First-principles data

Q: What does DFT (PBEsol) give for Al on Sc's site paired with one Sc vacancy in Al3Sc (Pm-3m) (remark: the same calculation in r2SCAN missed its lab check on diffusion in compounds)?
A: The effective formation energy (stoichiometric crystal at 300 °C) is 2.99 eV.

Q: What does r2SCAN+rVV10 give for an M-phase (P21/c) ZrO2 (001) film with 7 layers of metal ions and vacuum on both sides (nothing adsorbed on either face) (remark: not checked against measurements)?
A: The surface energy (mean of both faces) is 1.8 J/m², the energy relative to the bulk monoclinic (P21/c) phase is 438.2 meV per cation and the magnitude of the difference between its faces' vacuum levels is 0.02 eV.

Task: estimate the PBE0-D3(BJ) result for the gas-phase reaction Ta(OH)2 → Ta(OH) + OH (remark: not checked against measurements; a ground state's spin is unsure; spin-orbit coupling is treated only roughly).
Answer: bond dissociation enthalpy at 298 K 552.5 kJ/mol and reaction entropy at 298 K and 1 bar 143 J/(mol K)

Task: estimate the r2SCAN+rVV10 result for a C atom (bonded to 3 H and C) of intact adsorbed BuNH2 on adsorbate-free Cu(111) (surface coverage 1.14 nm⁻²).
Answer: shortest bond length C-H 1.09 Å, longest bond length C-H 1.10 Å, bond length C-C 1.52 Å and height above the adsorbate-free surface's top heavy atom 3.7 Å

Q: What does transition-state theory on optB88-vdW//r2SCAN+rVV10 give for dicarbonyl(cyclopentadienyl)cobalt adsorbed on Cu2O(100) with 5.6 bridging OH per 100 Å² (model for the native oxide on copper) (at a gas pressure of 10 Pa, in a 1.43 nm² simulation cell) (remark: not checked against measurements)?
A: The log10 of the equilibrium fractional coverage by the intact molecule, ignoring reactions (250 °C) is -6.0.

Task: estimate the detailed balance with unit sticking on optB88-vdW//rev-vdW-DF2 result for the BH2Cl/Mo(110) adsorption system (remark: the same calculation in rev-vdW-DF2 missed its lab check on binding energies).
Answer: log10 of the desorption rate constant in s⁻¹ (200 °C) -10.0, log10 of the desorption rate constant in s⁻¹ (300 °C) -5.3 and log10 of the desorption rate constant in s⁻¹ (400 °C) -2.0

Task: estimate the PBEsol on HSE06 geometries result for P on O's site in wurtzite ZnO (P63mc) (charge 0, spin 1/2, about C1 symmetry, nucleus: O with 4 Zn at 1.97 to 1.99 Å, 3.29 Å from the atom with the most spin).
Answer: isotropic ¹⁷O hyperfine coupling a -11.3 MHz, axial ¹⁷O hyperfine coupling b (A∥ = a + 2b) -6.83 MHz, quadrupole coupling eQVzz/h of ¹⁷O -0.56 MHz and net spin on the atom (in its Voronoi cell) 0.043 electrons

Task: estimate the detailed balance with unit sticking on optB88-vdW//rev-vdW-DF2 result for AlH2(N(CH3)2) adsorbed on Al-terminated Al3Ta(110) (remark: the same calculation in rev-vdW-DF2 missed its lab check on binding energies).
Answer: log10 of the desorption rate constant in s⁻¹ (200 °C) -6.9, log10 of the desorption rate constant in s⁻¹ (300 °C) -2.5 and log10 of the desorption rate constant in s⁻¹ (400 °C) 0.5

Task: estimate the HSE06 on r2SCAN geometries result for an In atom (bonded to 5 O; to 6 O without the defect; 2.29 Å from the defect) at an O vacancy (charge +2; the missing O was bonded to 4 In; nearest metals In at 2.3 Å, In at 2.3 Å, In at 2.3 Å, In at 2.5 Å and In at 3.3 Å) in amorphous oxide of In and Zn in the atomic ratio 1:1 (remark: such values missed their lab check, which had only other elements; a learned potential made the glass; the structure isn't a minimum in HSE06; includes a lasting rearrangement of the glass).
Answer: quadrupole coupling C_Q of ¹¹⁵In 301 MHz

Task: estimate the detailed balance with unit sticking on r2SCAN+rVV10//rev-vdW-DF2 result for (CH3)3CNH2 adsorbed on Rh(111) (remark: the same calculation in rev-vdW-DF2 missed its lab check on binding energies; the slab's lower magnetic state isn't used).
Answer: log10 of the desorption rate constant in s⁻¹ (200 °C) 0.0, log10 of the desorption rate constant in s⁻¹ (300 °C) 3.0 and log10 of the desorption rate constant in s⁻¹ (400 °C) 5.0

Task: estimate the CCSD(T)//ωB97X-D3(BJ) result for the gas-phase dissociative electron attachment e⁻ + RhMeCl → RhCl + CH3⁻ (remark: not checked against measurements).
Answer: thermochemical threshold energy at 0 K 2.16 eV

Q: What does DFT (PBEsol) give for tin at a substitutional site in face-centered cubic Ir (remark: this method missed its lab check)?
A: The relaxation volume is 4.8 Å³, the slope of the formation energy with tensile biaxial strain in the (111) plane is -171 meV/% and the slope of the formation energy with tensile strain under uniaxial stress along [100] is -50 meV/%.

Q: What does harmonic transition-state theory on rev-vdW-DF2 give for Mo(NH3)F5* → Mo(NH2)F5* + H* on the Mo/N-terminated β-Mo2N(001) surface (remark: this method missed its lab check on barriers)?
A: The log10 of the forward rate constant in s⁻¹ (200 °C) is 1.5, the log10 of the forward rate constant in s⁻¹ (300 °C) is 3.5, the log10 of the forward rate constant in s⁻¹ (400 °C) is 5.0 and the log10 of the backward rate constant in s⁻¹ (300 °C, per site at unit coverages) is 1.0.

Task: estimate the DFT (r2SCAN) result for an O atom (neighbours Ga at 1.87 Å (which has 4 O), Zn at 2.02 Å (4 O), In at 2.24 Å (6 O), In at 2.50 Å (5 O); 3.08 Å from the defect) at interstitial H (charge -1; as H on metal; nearest metals Zn at 1.8 Å, In at 1.9 Å, Ga at 2.6 Å, Zn at 2.7 Å and Ga at 3.4 Å) in amorphous InGaZnO4 of low density (5.53 g/cm³) (remark: not checked against measurements; a learned potential made the glass; usually not the lowest form at this charge; without the cell's charged background, about 0.2 eV higher per unit of positive charge; with the core hole its sign may differ).
Answer: initial-state O 1s binding-energy shift (relative to its element's mean in the defect-free film) 0.00 eV and initial-state O 1s binding-energy shift (relative to the same atom without the defect) 0.38 eV

Task: estimate the RPBE//r2SCAN+rVV10 result for the reaction Br* + H* → HBr(g) (recombinative desorption) at two top atoms that surface each other across a trough (Si-Br and Si-H) on otherwise H-covered Si(110) (1.25 nm² cell) (remark: not checked against measurements).
Answer: reaction energy (to the separated products) 2.62 eV, reaction energy (to the adsorbed products, before desorption) 2.62 eV and desorption energy of the gaseous product 0.00 eV

Q: What does PBEsol + defect scattering theory give for the silicon self-interstitial in ScSi (Cmcm, No. 63) (remark: not checked against measurements)?
A: The residual resistivity in the dilute limit (averaged over directions) is 44.1 μΩ cm per at.%.

Task: estimate the scalar-relativistic r2SCAN result for the isolated neutral Fe–Hg diatomic system (unrestricted formalism, lowest electronic state obtained).
Answer: net number of unpaired spins (1.8 Å apart) 4, net number of unpaired spins (2 Å apart) 4, net number of unpaired spins (2.2 Å apart) 4, net number of unpaired spins (2.4 Å apart) 4 and net number of unpaired spins (2.6 Å apart) 4

Q: What does RPA+rSE@PBEsol//r2SCAN+rVV10 give for EtOH adsorbed on amorphous SiO2 with 4.1 Si-CH3 per nm² (coverage 0.69 per nm², intact) (remark: not checked against measurements; one small patch, and a learned potential made the glass)?
A: The adsorption energy (negative if bound) is -0.47 eV.

Task: estimate the CCSD(T)//ωB97X-D3(BJ) result for the gas-phase dissociative ionization e⁻ + HfCl3(OMe) → HfCl2(OMe) + Cl⁺ + 2 e⁻ (remark: not checked against measurements).
Answer: thermochemical threshold energy at 0 K 18.17 eV

Q: What does B3LYP-D4/C-PCM with 12 explicit outer waters give for aqueous [Cr(HO2)(OH)(H2O)4]⁺ (octahedral, quartet, ligand bound by 1 O, protonated at O; ligand, in any protonation state: peroxide)?
A: The mean bond length from Cr to the ligand's O is 1.936 Å, the mean bond length from Cr to hydroxide is 1.940 Å, the mean bond length from Cr to water is 2.029 Å, the number of hydrogen bonds donated to the outer waters is 8 and the number of hydrogen bonds accepted from the outer waters is 5.

Task: estimate the hybrid DFT (HSE06) result for missing O atom with 2 F atoms added, near the boundary of amorphous SiO2 on amorphous InGaZnO4 (in the amorphous InGaZnO4, 1.2 Å away from interface 2) (remark: one site in one model; includes a wider rearrangement of the stack; a lower structure may be missing; not checked against measurements).
Answer: binding energy (positive if bound) relative to 2 separate atoms of interstitial F 5.1 Å into the amorphous InGaZnO4 (Fermi level at the VBM of amorphous InGaZnO4) -2.81 eV and binding energy (positive if bound) relative to 2 separate atoms of interstitial F 5.1 Å into the amorphous InGaZnO4 (Fermi level at mid-gap of amorphous InGaZnO4) 2.44 eV

Q: What does r2SCAN on r2SCAN+rVV10 geometries give for reacted Cl2 (split into 2 × Cl (on W)) on adsorbate-free W(110) (surface coverage 0.88 nm⁻²) (remark: other products may be lower)?
A: The work function with the adsorbate is 4.64 eV.

Q: What does r2SCAN+rVV10 give for a bilayer of GaSe-type Ga2SSe (Se-Ga-Ga-S from the bottom) on H-MoTe2 in AbA CbbC stacking (sites lettered from the bottom, anions in capitals, strained to a common lattice) (remark: not checked against measurements)?
A: The valence band maximum relative to the vacuum above (at K) is -5.312 eV, the share of the valence band maximum on layer 1 from the bottom is 100 %, the share of the valence band maximum on layer 2 from the bottom is 0.00 %, the conduction band minimum relative to the vacuum above (at K) is -4.280 eV, the share of the conduction band minimum on layer 1 from the bottom is 100 % and the share of the conduction band minimum on layer 2 from the bottom is 0.00 %.

Task: estimate the optB88-vdW//rev-vdW-DF2 result for the (110) facet of CoAl, Al/Co-terminated, with adsorbed CH3O (slab area 0.91 × 10⁻¹⁴ cm² per cell) (remark: not checked against measurements; the surface itself rearranges).
Answer: mean formation energy per adsorbate (9.9 per nm², against CH4(g), H2O(g) and H2(g)) 0.23 eV and mean formation energy per adsorbate (11.0 per nm², against CH4(g), H2O(g) and H2(g)) 0.38 eV

Task: estimate the DFT (r2SCAN) result for aluminum and tantalum co-doped tetragonal-phase ZrO2 (P42/nmc), at 6.25% and 6.25% of cation sites, respectively (epitaxially strained to the (001) plane of the polar phase at 0% biaxial strain, in its own lowest-energy orientation, single Zr28Al2Ta2O64 SQS) (remark: not checked against measurements; the tetragonal cell is distorted, and is tetragonal only on average).
Answer: shortest edge of the pseudocubic cell 5.030 Å, middle edge of the pseudocubic cell 5.081 Å and longest edge of the pseudocubic cell 5.295 Å

Q: What does PBEsol ΔSCF on r2SCAN geometries give for an interstitial hydrogen atom paired with an interstitial nitrogen atom in 4H-SiC (4H polytype, charge 0, on the C site with 4 Si at 1.88 to 1.90 Å, atom: N with 1 C at 1.41 Å and 2 Si at 1.69 to 1.70 Å, part of the defect) (remark: such values missed their lab check)?
A: The core-level N 1s binding-energy shift (relative to N on C's site at charge +1) is -2.03 eV.

Task: estimate the RPBE//r2SCAN+rVV10 result for the etch step (*N)2(*NH)SiF + HF(g) + H2O(g) → (*N)2SiF2···*NH2 + H2O(g) (HF adding across the Si-N back bond (to *NH), with H2O as the proton's relay) on β-Si3N4(0001) with surface group densities of 6.0 nm⁻² for OH and 6.0 nm⁻² for NH (simulation box with 1.50 nm² in-plane area) (remark: r2SCAN+rVV10 missed its lab check on barriers; a higher saddle may lie on the way; a lower path may exist; the surface is metastable, as it has a lower form).
Answer: activation barrier (from the adsorbed state) 2.40 eV, transition-state energy (relative to the separated reactants) 1.80 eV and reverse barrier (from the adsorbed products) 0.90 eV

Q: What does rev-vdW-DF2 give for the reaction Ta(NH)F* + H* → Ta(NH)* + HF* on N-terminated ε-TaN(10-11) (remark: a reactant or product has no intact minimum)?
A: The Ta-F distance in the transition state (breaking bond) is 3.61 Å, the F-H distance in the transition state (forming bond) is 0.97 Å, the magnitude of the transition state's imaginary frequency (rigid slab) is 44 cm-1, the net Bader charge on the adsorbate in the transition state is 0.28 e and the zero-point correction to the forward barrier is -0.01 eV.

Task: estimate the HSE06 (partly with r2SCAN force constants) + T-matrix and Boltzmann transport result for B on Al's site in zinc-blende AlAs (F-43m) (neutral, 1e20 defects/cm³) (remark: the same calculation in r2SCAN missed its lab check).
Answer: lattice thermal conductivity at 200 K 81.3 W/(m K), lattice thermal conductivity at 400 K 43.2 W/(m K) and lattice thermal conductivity at 600 K 29.5 W/(m K)

Task: estimate the rev-vdW-DF2 with HSE06 band edges result for a zirconium dopant on a germanium site in alpha-quartz GeO2 (P3121, No. 152) (each chemical potential set to the energy per atom of the pure element) (remark: not checked against measurements).
Answer: formation energy with Fermi level in mid gap -4.60 eV and most stable charge with Fermi level in mid gap 0.00 e

Q: What does transition-state theory on rev-vdW-DF2//r2SCAN+rVV10 (no better than guessing on published processes) give for the initial uptake of (benzene)(1,3-cyclohexadiene)ruthenium after the inhibitor acetic acid (100 Pa; a layer with a one-molecule gap in each cell wherever it stays, which leaves SiOCH with none) on bare Ru(0001) versus methylated amorphous SiO2 (a model of SiOCH), with 2.8 Si-CH3 and 1.4 OH per nm² (precursor at 10 Pa) (remark: this method missed its lab check on sticking probabilities; first steps on ideal surfaces, not a film's selectivity; one patch of a glass that a learned potential made; the limits are for a further step that takes 1 s or no time; the slab may have a lower form; this approach missed its lab check on selectivity; uptake on Ru(0001) is rough; uptake on SiOCH may be too low)?
A: The lower limit of log10 of the uptake rate on Ru(0001) over that on SiOCH (150 °C) is -18.1, the lower limit of log10 of the uptake rate on Ru(0001) over that on SiOCH (250 °C) is -14.4, the lower limit of log10 of the uptake rate on Ru(0001) over that on SiOCH (350 °C) is -11.8, the upper limit of log10 of the uptake rate on Ru(0001) over that on SiOCH (150 °C) is -14.7, the upper limit of log10 of the uptake rate on Ru(0001) over that on SiOCH (250 °C) is -9.2 and the upper limit of log10 of the uptake rate on Ru(0001) over that on SiOCH (350 °C) is -5.3.

Q: What does a mean-field microkinetic model on optB88-vdW//rev-vdW-DF2 (worse than guessing on published processes) give for the thermal ALD process for RhAl with RhCl3 as the first precursor and Al(CH3)3 as the second reactant on Al- and Rh-co-terminated RhAl(110) (doses: 10 Pa for 2 s then 100 Pa for 10 s, with 5 s purges) (remark: this model missed its lab check; growth from the precursor alone may be false; saturation is unsure, as dense layers rebuild the surface; unlimited, CVD-like growth from an endless supply of gas, off the film's composition, with solid C favoured; not yet steady)?
A: The net Al growth per cycle (200 °C) is 0.14 atoms/nm² and the net Rh growth per cycle (200 °C) is 1.1 atoms/nm².